Task: estimate the r²SCAN result for the (1 0 0) surface of chromium gallium carbide (Cr3GaC) (Pm-3m) (terminated by CrGa over Cr2C and, on the other side, terminated by Cr2C over CrGa).
Answer: average surface energy 1.72 J m-2 and isotropic part of the mean tensile surface stress 0.5 N/m

Q: What does r²SCAN give for the (0 0 1) surface of MnIr3Al4 intermetallic (Pmmm) (terminated by IrAl over MnAl and, on the other side, terminated by IrAl over IrAl and MnAl)?
A: The average surface energy is 1.85 J m-2 and the isotropic part of the mean tensile surface stress is 4.5 N/m.

Q: What does r²SCAN give for the (1 1 0) surface of Ti6AuGa intermetallic (Pm-3) (terminated by 2 Ti over AuGa and, on the other side, terminated by 2 Ti over 2 Ti and AuGa)?
A: The average surface energy is 2.16 J m-2 and the isotropic part of the mean tensile surface stress is 0.6 N/m.

Q: What does r²SCAN give for a (10-11)-oriented W6Fe7 mu phase surface (terminated by W over 2 Fe and, on the other side, terminated by W over Fe)?
A: The average surface energy is 3.15 J m-2 and the isotropic part of the mean tensile surface stress is 2.0 N/m.

Task: estimate the r²SCAN result for a (1 0 0)-oriented L12 PdCu3 surface (terminated by PdCu over 2 Cu and, on the other side, terminated by 2 Cu over PdCu).
Answer: average surface energy 1.75 J m-2 and isotropic part of the mean tensile surface stress 1.9 N/m

Task: estimate the r²SCAN result for a (1 0 1)-oriented BaSi6ON8 surface (Imm2) (terminated by half a layer of Ba over 2 N).
Answer: average surface energy 2.06 J m-2 and isotropic part of the mean tensile surface stress 0.1 N/m

Task: estimate the r²SCAN result for the (1 1 1) surface of lanthanum magnesium antimonide (La6Mg23Sb) (Fm-3m) (terminated by 3 Mg over Mg and, on the other side, terminated by 3 La over 3 Mg).
Answer: average surface energy 0.89 J m-2 and isotropic part of the mean tensile surface stress 0.4 N/m

Task: estimate the r²SCAN result for the (0001) surface of SmCuSn intermetallic (P63mc) (terminated by Cu over Sn and, on the other side, terminated by Sm over Sn).
Answer: average surface energy 1.49 J m-2 and isotropic part of the mean tensile surface stress 0.9 N/m

Q: What does r²SCAN give for the (101) surface of SmMn2Si2 (I4/mmm) (ending in Sm over Mn and, on the other side, ending in Mn over Si)?
A: The average surface energy is 1.71 J m-2 and the isotropic part of the mean tensile surface stress is 0.3 N/m.

Task: estimate the r²SCAN result for the (10-10) surface of LiErGe (P-62m) (ending in Ge over Er and, on the other side, ending in Li over LiErGe).
Answer: average surface energy 1.43 J m-2 and isotropic part of the mean tensile surface stress 0.2 N/m

Task: estimate the r²SCAN result for the (1 0 0) surface of indium aluminum nitride (InAl2N3) (Cmc21) (terminated by InN over Al and, on the other side, terminated by Al over N).
Answer: average surface energy 2.03 J m-2, energy of filled surface states above the top of the valence band 0.24 eV, offset of the empty surface band minimum below the bulk CBM 0.68 eV and isotropic part of the mean tensile surface stress 0.3 N/m

Q: What does r²SCAN give for the (001) surface of CoRh4Ga3 (Pmmm) (ending in Rh over Ga and, on the other side, ending in RhGa over Rh)?
A: The average surface energy is 1.66 J m-2 and the isotropic part of the mean tensile surface stress is 3.5 N/m.

Q: What does r²SCAN give for the (10-10) surface of SrAu6In4 intermetallic (P-6) (terminated by Au over Au and In and, on the other side, terminated by Au over In, In, Au, Au and Sr)?
A: The average surface energy is 0.65 J m-2 and the isotropic part of the mean tensile surface stress is 0.2 N/m.

Task: estimate the r²SCAN result for the (1 0 0) surface of Y2Au2In intermetallic (P4/mbm) (terminated by In over Au and, on the other side, terminated by Au over Y).
Answer: average surface energy 1.21 J m-2 and isotropic part of the mean tensile surface stress 1.6 N/m

Task: estimate the r²SCAN result for the (0 0 1) surface of lanthanum rhodium phosphide (LaRhP) (I41md) (terminated by La over P and, on the other side, terminated by Rh over P).
Answer: average surface energy 1.47 J m-2 and isotropic part of the mean tensile surface stress 0.6 N/m

Q: What does r²SCAN give for the (0 0 1) surface of hafnium tin oxide (Hf3SnO8) (P2) (terminated by 2 O over 2 Hf and, on the other side, terminated by 2 O over HfSn)?
A: The average surface energy is 1.74 J m-2, the energy of filled surface states above the top of the valence band is 0.71 eV, the offset of the empty surface band minimum below the bulk CBM is 0.45 eV and the isotropic part of the mean tensile surface stress is 0.4 N/m.

Q: What does r²SCAN give for the (0001) surface of TiW2AlC2 (P63/mmc) (ending in W over C and, on the other side, ending in Al over W)?
A: The average surface energy is 2.39 J m-2 and the isotropic part of the mean tensile surface stress is 3.8 N/m.

Q: What does r²SCAN give for a (0 0 1)-oriented strontium yttrate surface (Cmcm) (terminated by SrO over O and, on the other side, terminated by O over Y)?
A: The average surface energy is 1.14 J m-2, the energy of filled surface states above the top of the valence band is 0.32 eV and the isotropic part of the mean tensile surface stress is -1.2 N/m.

Task: estimate the r²SCAN result for the (0001) surface of magnesium rhodium telluride (Mg2Rh3Te) (P-3m1) (terminated by Rh over Te and, on the other side, terminated by Mg over Rh).
Answer: average surface energy 1.11 J m-2 and isotropic part of the mean tensile surface stress 1.5 N/m

Q: What does r²SCAN give for the (10-11) surface of scandium aluminum nitride (Sc3AlN2) (P63/mmc) (terminated by Al (out of ScAlN) over Sc, ScN (out of ScAlN), Sc, N, AlN (out of ScAlN) and Sc and, on the other side, terminated by Sc (out of ScAlN) over N, Al (out of ScAlN), Sc, Sc, ScN (out of ScAlN) and N)?
A: The average surface energy is 1.55 J m-2 and the isotropic part of the mean tensile surface stress is 1.8 N/m.

Q: What does r²SCAN give for a (1 0 0)-oriented eta-Nb3Fe3N surface (terminated by half a layer of Nb over Nb)?
A: The average surface energy is 2.98 J m-2 and the isotropic part of the mean tensile surface stress is 1.2 N/m.

Task: estimate the r²SCAN result for a (1 0 0)-oriented L12 NiPt3 surface (Pm-3m) (terminated by 2 Pt over NiPt and, on the other side, terminated by NiPt over 2 Pt).
Answer: average surface energy 2.24 J m-2 and isotropic part of the mean tensile surface stress 3.1 N/m

Task: estimate the r²SCAN result for the (1 0 1) surface of Zr2TiAg intermetallic (P4/mmm) (terminated by Ti over Zr and, on the other side, terminated by Zr over Ag).
Answer: average surface energy 1.77 J m-2 and isotropic part of the mean tensile surface stress 2.0 N/m

Q: What does r²SCAN give for the (1 0 1) surface of copper indium aluminum sulfide (Cu2InAlS4) (I-4) (terminated by Cu over S and Cu and, on the other side, terminated by S over Al)?
A: The average surface energy is 0.59 J m-2 and the isotropic part of the mean tensile surface stress is -0.1 N/m.

Task: estimate the r²SCAN result for a (1 1 -1)-oriented K4(H6TeO6)(P4O12)·2H2O surface (C2/c) (terminated by H (out of HOP) over O (out of KH2O), O (out of TeO2), KH2 (out of KH2O), 2 O (out of HO3), OP (out of HOP), half a layer of H, H, K (out of KHO) and O and, on the other side, terminated by HO (out of KHO) over half a layer of H, O, H (out of HOP), HO (out of HO3), O (out of KH2O), TeO (out of TeO2), KH2 (out of KH2O), HO3, OP (out of HOP) and O).
Answer: average surface energy 0.26 J m-2, energy of filled surface states above the top of the valence band 0.74 eV and isotropic part of the mean tensile surface stress 0.1 N/m

Task: estimate the r2SCAN+U result for the (0 1 0) surface of CaZnFe(AsO4)2(O2) (P-1) (terminated by Ca (out of CaFe) over O and, on the other side, terminated by O over Fe (out of CaFe) and O).
Answer: average surface energy 0.74 J m-2, energy of filled surface states above the top of the valence band 0.14 eV, offset of the empty surface band minimum below the bulk CBM 0.12 eV and isotropic part of the mean tensile surface stress -0.6 N/m

Task: estimate the r²SCAN result for the (11-21) surface of CaCdSn (P-62m) (ending in 2 Sn over 2 Ca and, on the other side, ending in CdSn over Ca).
Answer: average surface energy 0.72 J m-2 and isotropic part of the mean tensile surface stress 0.7 N/m

Q: What does r²SCAN give for the (0001) surface of barium scandium hafnium oxide (Ba3Sc2HfO9) (P-3m1) (terminated by BaO3 over Sc and, on the other side, terminated by Sc over BaO3)?
A: The average surface energy is 1.44 J m-2 and the isotropic part of the mean tensile surface stress is 0.2 N/m.

Q: What does r²SCAN give for the (1 0 1) surface of LuCr4Al8 intermetallic (I4/mmm) (terminated by LuCr2Al2 over Al and, on the other side, terminated by Al over Al and Cr2Al2)?
A: The average surface energy is 1.66 J m-2 and the isotropic part of the mean tensile surface stress is 0.2 N/m.

Q: What does r²SCAN give for the (10-11) surface of praseodymium vanadium germanide (PrVGe3) (P63/mmc) (terminated by Ge over Pr and, on the other side, terminated by 2 Ge over V)?
A: The average surface energy is 1.25 J m-2 and the isotropic part of the mean tensile surface stress is 1.3 N/m.

Task: estimate the r²SCAN result for the (10-11) surface of gadolinium nickel boride (GdNi4B) (P6/mmm) (terminated by Gd over Ni and, on the other side, terminated by Ni over Ni and 2 Ni).
Answer: average surface energy 2.11 J m-2 and isotropic part of the mean tensile surface stress 1.5 N/m

Task: estimate the r²SCAN result for the (0001) surface of Y4RhZn2Al intermetallic (R-3m) (terminated by half a layer of Zn over Y).
Answer: average surface energy 1.33 J m-2 and isotropic part of the mean tensile surface stress 1.8 N/m